{"compound": "C20H14Cl2N2", "space_group": "P-1, triclinic", "method": "r2SCAN+SOC", "valence spin splitting [meV]": 0.00, "valence spin splitting coefficient α [eV Å]": 0.00, "conduction spin splitting [meV]": 0.00, "conduction spin splitting coefficient α [eV Å]": 0.00}
{"compound": "Sr6PuO8", "space_group": "Fm-3m", "method": "r2SCAN+U", "site moments (Pu) [μB]": 3.58}